compound; symmetry; system; method; DOS within ~0.2 eV of E_F [states/eV per atom]; average band velocity magnitude at E_F [10⁵ m/s]
IrAuRuAl; Pmmm; at a pressure of 9 GPa; PW91; 0.760; 4.157